Computed values

1. Cu2InS4Si (space group I-42m): DFT-LDA density of states N(E) averaged over approximately E_F ± 0.2 eV 0.237 states/eV per atom
2. BCl2O3RbZn2 (space group R32): r²SCAN (remark: without LO-TO splitting) maximum zone-center phonon frequency (no LO-TO splitting) 1262 cm-1
3. AgAs4Ba2Li3Sr2 (space group Imm2): PET-MAD-S 1.6 (machine-learned potential) formation enthalpy -1.14 eV per atom
4. AsB4PSb2 (space group Pmm2): PET-OMat-S (machine-learned potential) compression modulus 116 GPa
5. Ge3PbSe2Te2 (space group Cm): PBEsol0 computed VBM–CBM gap 1.31 eV
6. GaGeSb (space group P-3m1): r²SCAN+SOC atomic volume 27.0 Å3/atom
7. GeHf2O8Zr (space group I-4): r²SCAN crystallographic density D_x 8.262 g/cc, average nearest-neighbor distance 1.938 Å, unit-cell edge length a 4.995 Å, unit-cell edge length c 10.45 Å, average bond length from Zr to its 4 closest atoms 2.045 Å, average bond length from Hf to its 4 closest atoms 2.100 Å
8. As2Mg2NaRb (space group P4mm): PET-OMat-S (machine-learned potential) compression modulus 17 GPa
9. CIn3N3Si (space group Pm), constrained to the Ga3SiCN3 lattice: r²SCAN+D4 computed minimum direct band gap 2.164 eV
10. β-tin (space group I4_1/amd), under biaxial strain of +1.6% in the (100) plane: GGA-PBEsol density of states N(E) averaged over approximately E_F ± 0.2 eV 0.473 states/eV per atom, Fermi velocity averaged over the Fermi surface 12.69 10⁵ m/s, elastic strain energy 1.635 meV/atom, mean in-plane stress σ_∥ (positive = tensile) 0.444 GPa
11. InLuScZn (space group I4/mmm): SCAN+rVV10 (remark: doubtful: it includes the strain energy of another functional's geometry) formation enthalpy -0.53 eV per atom
12. AsBiLu2 (space group R-3m): HISS density of states N(E) averaged over approximately E_F ± 0.2 eV 0.096 states/eV per atom